the reaction SiH2I2* → SiHI2* + H* on Si-terminated PtSi(011) (axes b < a < c) precovered with 6.3 Cl per nm² (1.58 nm² cell) was studied in rev-vdW-DF2 (remark: this method missed its lab check on clean surfaces' barriers; the surface itself rearranges), where its activation energy (E_a) relative to the adsorbed reactant state equals 1.23 eV, its reverse barrier referenced to the products adsorbed separately equals 0.96 eV and its apparent activation barrier, referenced to the gas-phase reactant equals 0.91 eV.
Within RPBE//rev-vdW-DF2, the reaction HfCp2(NH)Cl* → HfCp2NCl* + H* on Hf/N-terminated HfN(100) (remark: the barrier may be too low, as DFT didn't follow the whole path; the barrier may be far too high, as the path may not begin at the reactant's lowest pose) is found to have an activation energy (E_a) relative to the adsorbed reactant state of 1.10 eV.
Pt(cod)* ⟶ Pt* + cod* over platinum(111) (cod: 1,5-cyclooctadiene) was studied in rev-vdW-DF2 (remark: this method missed its lab check; a much lower path may exist; DFT didn't follow the whole path), where its activation energy (E_a) relative to the adsorbed reactant state equals 2.20 eV.
the reaction Rh(EtCp)(chd)* → Rh(chd)* + (EtCp)* on Rh(100) (chd: 1,3-cyclohexadiene) was studied in optB88-vdW//rev-vdW-DF2 (remark: the same calculation in rev-vdW-DF2 missed its lab check; the path may rise further; only an estimate, as no saddle converged), where its activation energy (E_a) relative to the adsorbed reactant state equals 0.17 eV and its apparent activation barrier, referenced to the gas-phase reactant equals -1.69 eV.
the reaction Ir(cod)(Cp)* → Ir(Cp)* + cod* on Ir(211) precovered with 7.7 O per nm² (1.82 nm² cell, cod: 1,5-cyclooctadiene) was studied in rev-vdW-DF2 (remark: this method missed its lab check on clean surfaces' barriers), where its activation energy (E_a) relative to the adsorbed reactant state equals 1.73 eV.
Within rev-vdW-DF2, the reaction HI* → H* + I* on Ru(0001) precovered with 6.9 CH3 per nm² (1.02 nm² cell) (remark: this method missed its lab check on clean surfaces' barriers; the saddle has no imaginary mode on a rigid slab; the saddle is mainly another motion than the bond's breaking) is found to have an activation energy (E_a) relative to the adsorbed reactant state of 0.24 eV and a reverse barrier referenced to the products adsorbed separately of 2.36 eV.
Ni(PF3)4* → Ni(PF3)3* + PF3* over NiSi(111) terminated by Ni and Si, H precoverage 2.6 nm⁻² (1.54 nm² of surface per periodic cell) was studied in optB88-vdW//rev-vdW-DF2 (remark: the same calculation in rev-vdW-DF2 missed its lab check on clean surfaces' barriers), where its activation energy (E_a) relative to the adsorbed reactant state equals 1.13 eV and its apparent activation barrier, referenced to the gas-phase reactant equals 0.40 eV.
the reaction Ta(CH3)3(NH2)Cl2* → Ta(CH3)3(NH)Cl2* + H* on N-terminated ε-TaN(10-11) was studied in optB88-vdW//rev-vdW-DF2 (remark: the same calculation in rev-vdW-DF2 missed its lab check; a bond is so stretched that an adsorbate may be little more than its pieces; a pose with a barely broken bond is lower), where its activation energy (E_a) relative to the adsorbed reactant state equals 2.11 eV.
Within optB88-vdW//rev-vdW-DF2, the conversion of surface-bound SiI2N(C(CH3)(NCH(CH3)2))(CH(CH3)2) to surface-bound SiIN(C(CH3)(NCH(CH3)2))(CH(CH3)2) plus one iodine adatom on the cobalt/silicon-terminated (100) face of CoSi (remark: the same calculation in rev-vdW-DF2 missed its lab check; close to its periodic image, so may depend on the cell's size) is found to have an activation energy (E_a) relative to the adsorbed reactant state of 0.13 eV.
Within rev-vdW-DF2, Si2H6* → SiH3SiH2* + H* on Mo(321) precovered with 5.4 Si/nm² (1.11 nm² of surface per periodic cell) (remark: this method missed its lab check on clean surfaces' barriers; an adsorbate has partly split; it may split as it lands) is found to have an activation energy (E_a) relative to the adsorbed reactant state of 0.16 eV.
Within RPBE//rev-vdW-DF2, the dissociation of adsorbed SiHF into adsorbed SiH and F on the Co/Si-terminated CoSi2(110) surface is found to have an activation energy (E_a) relative to the adsorbed reactant state of 0.69 eV.
the reaction Ru(acac)2(CO)2* → Ru(CH3C(O)CC(CH3)O)(acac)(CO)2* + H* on Al-terminated RuAl(100) (acac: acetylacetonate) was studied in optB88-vdW//rev-vdW-DF2 (remark: the same calculation in rev-vdW-DF2 missed its lab check; the barrier may be far too high, as the path may not begin at the reactant's lowest pose), where its activation energy (E_a) relative to the adsorbed reactant state equals 1.50 eV.